a mean-field microkinetic model on RPBE//rev-vdW-DF2 (worse than guessing on published processes) gives thermal atomic layer deposition of Mo on Mo(110) from MoOCl4 and NH3, with MoOCl4 dosed first (doses: 10 Pa for 2 s then 100 Pa for 10 s, with 5 s purges) (remark: this model missed its lab check; saturation is unsure, as dense layers rebuild the surface; no growth of Mo, with solid Mo4O11 favoured; that may be false, as this functional puts deposition too far uphill) a net Mo growth per cycle (100 °C) of 0.00 atoms/nm², a net Mo growth per cycle (200 °C) of 0.00 atoms/nm², a net Mo growth per cycle (300 °C) of 0.00 atoms/nm² and a net Mo growth per cycle (400 °C) of 0.00 atoms/nm².